Formula & Symmetry & measured & Method & Result \\
\hline
NiRh2Se4 & C2/m & - & r2SCAN & magnetic moment 0.00 μB per atom \\
Br1 C4 Nd1 Se1 & Pm, No. 6 & - & r2SCAN+rVV10 & shear modulus 32 GPa; Young's modulus 82 GPa \\
Li47N11Te7 & Cm & - & HSE06 & calculated least direct gap 3.12 eV \\
AcICl$_3$ & P2$_1$ & - & HSE06 & calculated band gap 2.57 eV \\
CaC2-III & C2/m & density 2.17 g/cm³ (III, X-ray density) & r2SCAN & density 2.20 g/cm³; cohesive energy 5.91 eV/atom \\
La$_2$Ni$_2$InH$_5$ & P4/mbm & - & r2SCAN & density 6.48 g/cm³; energy above competing phases 130 meV/atom; cohesive energy 3.55 eV/atom; states at Fermi level 0.53 per eV per atom \\
LaSbTe & P4/nmm & - & r2SCAN+rVV10 & density 6.92 g/cm³; energy above competing phases 6 meV/atom; cohesive energy 4.67 eV/atom; states at Fermi level 0.23 per eV per atom \\
PbHSBr & C2/m & - & HSE06 & calculated band gap 2.86 eV \\
CaCo$_2$N$_2$ & Immm & - & r2SCAN & formation energy -0.22 eV per atom \\
BaMgSiS$_4$ & I$\bar{4}$ & - & HSE06 & calculated least direct gap 3.96 eV \\
TlAg$_2$AuS$_2$ & C2/m & - & r2SCAN+rVV10 & density 8.34 g/cm³; energy above competing phases 43 meV/atom; cohesive energy 3.29 eV/atom \\
LuAsSe & Pnma & - & r2SCAN & magnetic moment 0.00 μB per atom \\